DFT results

amorphous InGaZnO4 (cooled at 3 K/ps), Zn atom (bonded to 4 O; 3.00 Å from the defect) at an O vacancy holding one H (charge -1; as H on metal; the missing O was bonded to 2 Ga and 1 Zn; nearest metals Ga at 1.6 Å, Zn at 1.7 Å, Ga at 2.1 Å, Ga at 3.1 Å and Zn at 3.5 Å) by r²SCAN (remark: not checked against measurements; a learned potential made the glass; it may ionize in a larger cell; metals trap two of the electrons, and in HSE06 such forms are almost never as stable as charge +1; without the cell's charged background, about 0.2 eV higher per unit of positive charge; with the core hole its sign may differ) -> initial-state Zn 1s core-level binding energy shift relative to the Zn average in the defect-free film -0.21 eV, Zn 1s binding energy shift without final-state effects, relative to the same atom in the absence of the defect -0.05 eV